Simulation summary

hybrid DFT (HSE06) gives the (010) surface of La2ZnIrO6 (P21/c, #14) (t_film = 5.7 Å) a surface energy of 1.3 J/m2.
r2SCAN+SOC gives the (001) surface of IrRh2 (I41/amd, #141) (t_film = 22.8 Å) (remark: doubtful: it includes the strain energy of another functional's geometry) a surface energy of 3.0 J/m2.
DFT (r2SCAN) predicts that the (100) surface of LiVF6 (C2/m) (11.3 Å film) has a surface energy of 0.1 J/m2.
hybrid DFT (HSE06) gives the (10-10) surface of Au2SnSb (R-3m, #166) (t_film = 11.7 Å) (remark: doubtful: it includes the strain energy of another functional's geometry) a surface energy of 0.5 J/m2.
revTPSS predicts that the (010) surface of Pb5S2SeTe2 (Imm2) (9.3 Å film) (remark: doubtful: it includes the strain energy of another functional's geometry) has a surface energy of 0.2 J/m2.
DFT-PBEsol gives the (100) surface of Mg2B (C2/m, #12) (t_film = 10.8 Å) a surface energy of 1.2 J/m2.
DFT (LDA) gives the (110) surface of rock-salt silver bromide (t_film = 14.0 Å) (remark: doubtful: it includes the strain energy of another functional's geometry) a surface energy of 0.5 J/m2.
PET-OMAD-S (machine-learned potential) gives the (100) surface of Y2AuSi2 (P4/mbm, #127) (t_film = 13.6 Å) a surface energy of 1.3 J/m2.
BEEF-vdW predicts that the (110) surface of Au6CuIn2 (P42/mnm, #136) (t_film = 12.5 Å) (remark: doubtful: it includes the strain energy of another functional's geometry) has a surface energy of 0.7 J/m2.
DFT (r2SCAN) gives the (010) surface of PtSn2 (P21/c, #14) (t_film = 9.9 Å) a surface energy of 0.9 J/m2.
HISS gives the (010) surface of NbWMo2 (Immm) (9.0 Å film) (remark: doubtful: it includes the strain energy of another functional's geometry) a surface energy of 3.4 J/m2.
vdW-DF-cx gives the (0001) surface of VIr3 (P63/mmc, #194) (t_film = 8.6 Å) (remark: doubtful: it includes the strain energy of another functional's geometry) a surface energy of 3.2 J/m2.
DFT-PBEsol gives the (0001) surface of PtAu2 (P-3m1, #164) (t_film = 14.1 Å) a surface energy of 1.1 J/m2.
DFT (r2SCAN) gives the (10-10) surface of Fr2ThI6 (P-3m1, #164) (t_film = 7.3 Å) a surface energy of 0.1 J/m2.
hybrid DFT (HSE06) predicts that the (001) surface of Sr2TaN3 (C2/c, #15) (t_film = 6.2 Å) has a surface energy of 0.9 J/m2.
PET-OMAD-S (machine-learned potential) predicts that the (100) surface of CaMg5La2 (I4/mmm, #139) (t_film = 12.4 Å) has a surface energy of 0.7 J/m2.